Within HSE06, a nanosheet of cadmium iodide is found to have an electron affinity of 3.6 eV.
A nanosheet of Bi4Sb2Te9 (+0.5% equibiaxial in-plane strain) was studied in PBE+D3 (remark: doubtful), where its electron affinity equals 4.4 eV.
A nanosheet of WSSe (uniaxial Δa/a0 = +1.5% at fixed transverse dimensions, with a the shortest lattice vector) was studied in WC (remark: doubtful), where its electron affinity equals 3.3 eV.
Within PBE, a nanosheet of GeGaSbSe4 is found to have an electron affinity of 4.8 eV.
A nanosheet of ZnHgBr4 was studied in SCAN, where its electron affinity equals 4.8 eV.
Within rSCAN, a sheet of V2Te3S (remark: doubtful: the result may have an error that comes from the set-up or the analysis) is found to have an electron affinity of 4.8 eV.
Within MS2, a nanosheet of cobalt(II) bromide is found to have an electron affinity of 4.9 eV.
A nanosheet of HfSnS4 was studied in HSE03, where its electron affinity equals 6.2 eV.
A sheet of HfSe2 (+0.5% biaxial strain in its plane) was studied in r2SCAN+SOC, where its electron affinity equals 5.5 eV.
Within MS2, a nanosheet of PtSSe (-2% equibiaxial in-plane strain) (remark: doubtful) is found to have an electron affinity of 4.7 eV.
Within PBEsol, a sheet of BiSbTe3 (+4.5% biaxial strain in its plane) is found to have an electron affinity of 5.1 eV.
A sheet of PtSe2 was studied in r2SCAN, where its electron affinity equals 4.4 eV.